Simulation summary

An Au(Ir) center in MoCr₄Ir (#216) (1 in 4) was studied in MS0, where its density of states within about 0.4 eV of the Fermi level equals 0.854 states/eV per atom.
A Zr(Nb) center (site 1 of 5) in Nb₁₄MoRh (#123) (1 in 28) was studied in r2SCAN+SOC, where its density of states within about 0.4 eV of the Fermi level equals 1.047 states/eV per atom.
A neutral Sr(Bi) center (site 2 of 2) in Sr₃BiO₆ (#148) (40-atom cell) was studied in LDA, where its density of states within about 0.4 eV of the Fermi level equals 1.098 states/eV per atom.
Within r2SCAN+SOC, Al substituting for Sn (site 1 of 2) in CaRu4Sn6 (I-42m) (1 in 18) is found to have a density of states within about 0.4 eV of the Fermi level of 0.704 states/eV per atom.
Within PBEsol, Ti3VMn4 (P4/mmm) is found to have a density of states within about 0.4 eV of the Fermi level of 0.989 states/eV per atom.
Within r2SCAN, Ta substituting for V in A15 V3Pt (Pm-3n) (1 in 24) is found to have a density of states within about 0.4 eV of the Fermi level of 1.145 states/eV per atom.
Within PBEsol, Ti₃RhZn₂ (#99) is found to have a density of states within about 0.4 eV of the Fermi level of 0.770 states/eV per atom.
Within r2SCAN+SOC, a neutral Bᵢ center in CaIn₆Ga (#123) (32-atom cell) is found to have a density of states within about 0.4 eV of the Fermi level of 0.418 states/eV per atom.
Within r2SCAN+SOC, a Ti(Nb) center in HfNb₂Mo₃ (#123) (1 in 8) is found to have a density of states within about 0.4 eV of the Fermi level of 1.066 states/eV per atom.
Within rVV10, a Zn(Ta) center in TaS₂ (#166) (12.5% Zn) (remark: doubtful) is found to have a density of states within about 0.4 eV of the Fermi level of 0.388 states/eV per atom.
A neutral Ge(Sn) center (next to 3 Ge and 1 Sn) in Sn₂Ge₅ (#2) (28-atom cell) was studied in r2SCAN, where its density of states within about 0.4 eV of the Fermi level equals 0.055 states/eV per atom.
Within HSE06, MnAl6 (Cmcm) is found to have a density of states within about 0.4 eV of the Fermi level of 0.219 states/eV per atom.
A neutral Va(V) center (site 2 of 6) in V₁₆SiC₄ (#12) (42-atom cell) was studied in r2SCAN+D3(BJ)-ATM, where its density of states within about 0.4 eV of the Fermi level equals 0.773 states/eV per atom.
Sc5Ir6Sn (C2/m) was studied in r2SCAN+SOC, where its density of states within about 0.4 eV of the Fermi level equals 0.300 states/eV per atom.
Si substituting for Ge in Y3NiAl3Ge2 (P31m) (1 in 6) was studied in r2SCAN, where its density of states within about 0.4 eV of the Fermi level equals 0.426 states/eV per atom.
Within r2SCAN+D3(BJ)-ATM, a neutral Bi vacancy (6-fold site) in ikunolite (Bi4S3) (R-3m) (28-atom cell) is found to have a density of states within about 0.4 eV of the Fermi level of 0.262 states/eV per atom.
A Pt(Ni) center in NiCo₂O₄ (#141) (1 in 4) was studied in vdW-DF, where its density of states within about 0.4 eV of the Fermi level equals 0.637 states/eV per atom, its spin polarisation near the Fermi level equals -37.89 %, its net spin moment of the cell equals 7.153 μB and its largest spin moment on one atom equals 1.326 μB.
Within r2SCAN, Mg4YAg (Pmma) is found to have a density of states within about 0.4 eV of the Fermi level of 0.463 states/eV per atom.
Within r2SCAN, a neutral Co-on-La antisite in La3CoAl3Sn2 (P31m) (27-atom cell) (remark: doubtful) is found to have a density of states within about 0.4 eV of the Fermi level of 0.446 states/eV per atom, a spin polarisation near the Fermi level of 3.53 %, a net spin moment of the cell of 2.69 μB and a largest spin moment on one atom of 1.860 μB.
Within r2SCAN, CoPt3Ni2 (Cmmm) is found to have a density of states within about 0.4 eV of the Fermi level of 0.961 states/eV per atom, a spin polarisation near the Fermi level of -59.54 % and a largest spin moment on one atom of 2.155 μB.
A neutral La(Al) center in MgLa₂Al (#123) (32-atom cell) was studied in PBEsol, where its density of states within about 0.4 eV of the Fermi level equals 0.906 states/eV per atom.
Within r2SCAN, a neutral v(Sn) center in CaZnSn (#216) (24-atom cell) is found to have a density of states within about 0.4 eV of the Fermi level of 0.195 states/eV per atom.
Within PBEsol, a neutral v(N) center (site 4 of 8) in HfMo₂CrN₄ (#6) (32-atom cell) is found to have a density of states within about 0.4 eV of the Fermi level of 0.451 states/eV per atom, a net spin moment of the cell of 0.093 μB and a largest spin moment on one atom of 1.747 μB.
Within rev-vdW-DF2, a neutral C vacancy (site 1 of 6) in Nb3WSi2C6 (P3m1) (36-atom cell) is found to have a density of states within about 0.4 eV of the Fermi level of 0.483 states/eV per atom.
Ge substituting for Si in Rh2AgSi (P4/mmm) (1 in 8) was studied in optB86b-vdW, where its density of states within about 0.4 eV of the Fermi level equals 0.494 states/eV per atom.
A neutral v(Mo) center (next to 2 Mo, 2 Nb and 4 W) in NbW₂Mo₅ (#139) (32-atom cell) was studied in HSE06, where its density of states within about 0.4 eV of the Fermi level equals 0.433 states/eV per atom.
Within PBEsol, an O(N) center in U₂N₂Te (#139) (1 in 10) is found to have a density of states within about 0.4 eV of the Fermi level of 1.652 states/eV per atom, a spin polarisation near the Fermi level of 88.32 %, a net spin moment of the cell of 20.97 μB and a largest spin moment on one atom of 1.563 μB.
A Nb(V) center in VNi₂Ga (#139) (1 in 8) was studied in HSE06, where its density of states within about 0.4 eV of the Fermi level equals 0.482 states/eV per atom.
Within HSE06, FeAl2 (Fd-3m) is found to have a density of states within about 0.4 eV of the Fermi level of 0.304 states/eV per atom.
Within PBEsol, Ca5Ir3O12 (P-62m) is found to have a density of states within about 0.4 eV of the Fermi level of 0.518 states/eV per atom.
Within PBEsol, a Hf(Nb) center (site 1 of 2) in Nb₃CN₂ (#155) (1 in 24) is found to have a density of states within about 0.4 eV of the Fermi level of 0.361 states/eV per atom.
Within r2SCAN, a neutral Hf(Pt) center in Hf₆PtSn (#200) (32-atom cell) is found to have a density of states within about 0.4 eV of the Fermi level of 1.040 states/eV per atom.